crystal  symmetry  theory  result
InAlGa2TeSe3  Cm  r2SCAN+D3(BJ)  formation energy -0.6 eV/atom
beta-HfNBr  R-3m, No. 166  G0W0+BSE  lowest direct exciton binding energy 0.459 eV; n at 589 nm including e–h interaction 2.423